Simulation summary

Q: What does r²SCAN+rVV10 give for HBr-modified α-MoO₃(010) (7.0 molecules/nm² adsorbed on the bare surface) (1.29 nm² cell) (remark: a rebuilt layer, which a real surface needn't reach; from a provisional projection; the slab may be too thin)?
A: The mean Br-Mo ICOHP for added Br bonded to 1 Mo is -4.12 eV and the average Br–Mo ICOBI of added Br atoms coordinated to 1 Mo is 0.93.